Calculated properties

Calculations on perovskite CaTiO3 with 4 Sn for Ti in 8 formula units (one quasi-random cell, stress-free, space group P1) with r²SCAN+rVV10 (remark: not checked against measurements) yield a mean bond length of Ca of 2.445 Å, a shortest bond of Ca of 2.293 Å, an effective coordination number of Ca of 7.1, a largest displacement of Ca from its ideal site of 0.34 Å, a mean bond length of Ti of 1.956 Å and a shortest bond of Ti of 1.861 Å.
With HSE06 ΔSCF on r²SCAN+rVV10 geometries, we obtain for a Br atom (no bond to the surface; accepting 3 H bonds from O) of reacted HBr (split into Br (with no bond to the surface) and H (on O)) on hydroxylated α-Al2O3(0001), with 15.3 bridging OH per nm² (coverage 0.73 per nm²) (remark: not checked against measurements; other products may be lower) a core-level Br 3d5/2 binding-energy shift (relative to Br bonded to H in gaseous HBr) of -5.30 eV.